compound & space group & system & theory & remark & result \\
\hline
Ga$_{2}$NP & P3m1, trigonal & -1.5% biaxial strain in the (0001) plane & DFT (LDA) & - & DOS within ~0.2 eV of E$_{F}$ 0.085 states/eV per atom; elastic strain energy 5.276 meV/atom; mean biaxial stress (tension positive) -3.760 GPa \\
Fe4Co3 & R3 & - & MEAM (force field) & without LO-TO splitting & highest Γ-point phonon frequency 334 cm⁻¹ \\
AuCuZn2 & Fm-3m & on the lattice of AuAgZn2 & DFT-PBE & - & DOS within ~0.2 eV of E$_{F}$ 0.262 states/eV per atom; mean Fermi velocity ⟨v$_{F}$⟩ 13.33 10⁵ m/s; elastic modulus C$_{11}$ 67.43 GPa; elastic modulus C$_{12}$ 70.72 GPa; elastic modulus C$_{44}$ 36.23 GPa \\
Hf5CN4 & C2/m & -1.5% uniaxial strain along [010] & DFT-PBE & - & DOS within ~0.2 eV of E$_{F}$ 0.275 states/eV per atom; elastic strain energy 3.417 meV/atom; applied uniaxial stress (σ > 0 for tension) -6.176 GPa \\